Calculated properties

* Hg3CdS2Se2 (space group Cmm2): Stillinger-Weber (force field) lowest zone-center optical phonon frequency (negative if imaginary) 69.36 cm⁻¹
* palladium silver antimonide (Pd2AgSb) (space group P4/mmm, no. 123): DFT-r2SCAN lowest zone-center optical phonon frequency (negative if imaginary) -33.53 cm⁻¹
* β-krypton difluoride: rVV10 lowest zone-center optical phonon frequency (negative if imaginary) 39.27 cm⁻¹
* BaSrCd2Zn2N4 (space group Amm2): DFT-PBEsol lowest zone-center optical phonon frequency (negative if imaginary) -59.56 cm⁻¹
* intermetallic V3Hf4Ga (space group Pmmm, no. 47): DFT-r2SCAN (remark: doubtful) lowest zone-center optical phonon frequency (negative if imaginary) 47.03 cm⁻¹
* ordered Mg0.5Zn0.5Se (space group P-6m2, no. 187), uniaxial [0001] strain of +1%: DFT-PBEsol lowest zone-center optical phonon frequency (negative if imaginary) -111.5 cm⁻¹
* barium lanthanum niobium oxide (BaLa2Nb2O9) (space group I4/mmm, no. 139): MACE-MPA-0+D3(BJ) (machine-learned potential) lowest zone-center optical phonon frequency (negative if imaginary) -34.56 cm⁻¹
* KH2I (space group P21/m, no. 11): rev-vdW-DF2 lowest zone-center optical phonon frequency (negative if imaginary) -78.93 cm⁻¹
* manganese selenide (Mn2Se3) (space group P21/m, no. 11): MACE-MPA-0 (machine-learned potential) lowest zone-center optical phonon frequency (negative if imaginary) 63.10 cm⁻¹
* cesium calcium zinc sulfide (Cs2CaZn2S4) (space group C2/m, no. 12): DFT-PBEsol lowest zone-center optical phonon frequency (negative if imaginary) 46.66 cm⁻¹
* AgSc2AsSe2 (space group I-4m2, no. 119): DFT-PBEsol lowest zone-center optical phonon frequency (negative if imaginary) 17.02 cm⁻¹, average high-frequency dielectric constant 8.043, static refractive index n(0) averaged over directions 2.836
* MnSi2 (space group Fm-3m): DFT-PBEsol lowest zone-center optical phonon frequency (negative if imaginary) 288.1 cm⁻¹
* ordered Ga0.5Al0.5P0.5As0.5 (space group P3m1, no. 156), +3% (0001) biaxial strain, out-of-plane dimension fixed: DFT-PBEsol lowest zone-center optical phonon frequency (negative if imaginary) 80.79 cm⁻¹
* SbGa3Se4Te2 (space group Cm, no. 8): PET-OMAD-S+D3(BJ) (machine-learned potential) lowest zone-center optical phonon frequency (negative if imaginary) 25.41 cm⁻¹
* ordered Cd0.5Hg0.25Zn0.25Se0.25Te0.75 (space group Pmm2, no. 25): PET-OMat-S (machine-learned potential) lowest zone-center optical phonon frequency (negative if imaginary) 23.72 cm⁻¹
* scandium gallium oxide (ScGaO3) (space group C2/c, no. 15): SevenNet-l3i5 (machine-learned potential) lowest zone-center optical phonon frequency (negative if imaginary) 88.67 cm⁻¹
* Pb2ZnSeTe2 (space group I4/mmm, no. 139): PET-OMat-S (machine-learned potential) lowest zone-center optical phonon frequency (negative if imaginary) -112.7 cm⁻¹
* intermetallic PdNiCuSn (space group Pmmm, no. 47): MACE-MPA-0 (machine-learned potential) lowest zone-center optical phonon frequency (negative if imaginary) 99.48 cm⁻¹
* MgPb3Sn2S6 (space group P3m1): DFT-PBEsol lowest zone-center optical phonon frequency (negative if imaginary) 30.78 cm⁻¹
* CrS2 (chromium disulfide), sheet: DFT-r2SCAN (remark: not the ground state) lowest zone-center optical phonon frequency (negative if imaginary) 206.1 cm⁻¹
* ordered K0.25Li0.75HSe (space group P2, no. 3): DFT-PBEsol lowest zone-center optical phonon frequency (negative if imaginary) 13.85 cm⁻¹, average high-frequency dielectric constant 3.537, static refractive index n(0) averaged over directions 1.881
* Ge7Si (space group P-4m2), +2% uniaxial strain along [100]: GFN1-xTB (tight binding) lowest zone-center optical phonon frequency (negative if imaginary) 55.83 cm⁻¹
* ordered CaGe2Se1.5S1.5 (space group P2/m, no. 10): SevenNet-l3i5 (machine-learned potential) lowest zone-center optical phonon frequency (negative if imaginary) -96.76 cm⁻¹
* Mn2FeGe (space group P4/mmm): DFT-PBEsol lowest zone-center optical phonon frequency (negative if imaginary) 197.4 cm⁻¹
* intermetallic VRu3 (space group Pm-3m, no. 221): PET-OMat-S (machine-learned potential) lowest zone-center optical phonon frequency (negative if imaginary) 129.7 cm⁻¹
* ordered Sr0.5Ca0.5As2 (space group C2/m, no. 12): PET-MAD-S 1.6 (machine-learned potential) lowest zone-center optical phonon frequency (negative if imaginary) 54.28 cm⁻¹
* Y3PBi2 (space group P-3m1): SevenNet-0 (machine-learned potential) lowest zone-center optical phonon frequency (negative if imaginary) 65.50 cm⁻¹
* lead magnesium selenide (Pb3MgSe4) (space group I4/mmm, no. 139): GFN1-xTB (tight binding) lowest zone-center optical phonon frequency (negative if imaginary) 30.84 cm⁻¹
* In6Al2O (space group Fm-3m): DFT-PBEsol lowest zone-center optical phonon frequency (negative if imaginary) -41.18 cm⁻¹
* MoIr3Si5 (space group P3m1): DFT-PBEsol lowest zone-center optical phonon frequency (negative if imaginary) 51.38 cm⁻¹
* CH3N3O2S (space group P-1), at 1 GPa: rVV10 lowest zone-center optical phonon frequency (negative if imaginary) 52.89 cm⁻¹
* magnesium cadmium oxide (Mg2Cd5O7) (space group Imm2, no. 44): PET-OMat-S (machine-learned potential) lowest zone-center optical phonon frequency (negative if imaginary) 40.41 cm⁻¹